DFT results

CaTaN<sub>2</sub> in #166
functional: optB88-vdW
density of electronic states g(E) within roughly 0.2 eV on either side of the Fermi level: 0.344 states/eV per atom
average v<sub>F</sub>: 5.605 10⁵ m/s

Hf<sub>2</sub>Ga in #139
functional: optB86b-vdW
density of electronic states g(E) within roughly 0.2 eV on either side of the Fermi level: 0.449 states/eV per atom
average v<sub>F</sub>: 5.234 10⁵ m/s